DFT-LDA predicts that RbKAgP in P2$_1$/m (remark: doubtful) has a hole mass (harmonic mean over directions) of 2.164 m_e.